[r²SCAN] tetragonal Al2Au7In (I4/mmm): mean Bader charge (Au) = -0.72 e, mean Bader charge (In) = 0.90 e, mean Bader charge (Al) = 2.08 e
[r²SCAN] monoclinic Cu2GaNi2 (C2/m): reflectance (450 nm) = 52 %, reflectance (550 nm) = 54 %, reflectance (633 nm) = 61 %, reflectance (650 nm) = 61 %